trigonal Bi2Sn2S5 [P-3m1, no. 164] | r²SCAN+rVV10 | energy of formation -0.43 eV per atom
orthorhombic SbAsO4 [Pnma, no. 62] | DD-r²SCANH with spin-orbit coupling | calculated band gap 5.92 eV
ZrNiCuSn [F-43m] | PBE | energy of formation -0.37 eV per atom
tetragonal MgInGaS4 [I-4, no. 82] | r²SCAN+rVV10 | volume 23.1 Å³ per atom
monoclinic Na3LiBe2F8 [C2/c, no. 15] | a learned potential, harmonic, on a structure that the potential relaxed and DFT didn't | lowest optical phonon at Γ (negative if imaginary) by a learned potential 62 cm⁻¹ | lowest phonon among the waves that double the cell (negative if imaginary) by a learned potential -12 cm⁻¹ | top of the phonon spectrum by a learned potential 1001 cm⁻¹
rhombohedral Na2Sn(OH)6 [R-3, no. 148] | r²SCAN+rVV10 | volume 9.2 Å³ per atom
trigonal Sr2Mg7As6 [P-3m1, no. 164] | HSE06 | calculated band gap 1.70 eV
Ac2CoAlO6 [Fm-3m], temperature: 300 | PBEsol | lattice thermal conductivity in its best direction at 300 K by the Boltzmann equation in PBEsol 7.87 W/(m K) | lattice thermal conductivity in its worst direction at 300 K by the Boltzmann equation in PBEsol 7.87 W/(m K) | ratio of the best direction's lattice thermal conductivity to the worst's at 300 K by the Boltzmann equation in PBEsol 1.00 | mean lattice thermal conductivity with one isotope of each element at 300 K by the Boltzmann equation in PBEsol 7.87 W/(m K) | mean width of the phonons, as a share of their frequency, in PBEsol at 300 K 2.3 % | share of the lattice thermal conductivity that is tunnelling between modes at 300 K by the Boltzmann equation in PBEsol 7 %